With DFT (r2SCAN), we obtain for AgP2O6 (Cmcm) (at 600 K) a cubic anharmonic force as a percentage of the harmonic force at classical thermal displacements of 20, a percentage of the inverse lifetime of heat-carrying phonons due to four-phonon collisions of 37 and a coherence contribution to lattice thermal conductivity in percent of 21.